DFT results

r2SCAN meta-GGA predicts that V_O near the orthorhombic HfO₂(100)/amorphous SiO₂ interface (orthorhombic HfO₂, 3.0 Å from interface 2, Hf CN = 4) (remark: one site in one model; a metastable level in HSE06; the defect moves or rebonds away from this site; a nearby site is lower; a lower state of another sort isn't counted; the same calculation in HSE06 missed its lab check) has an ε(+2/+1) above the valence band of orthorhombic-phase HfO₂ of 3.14 eV.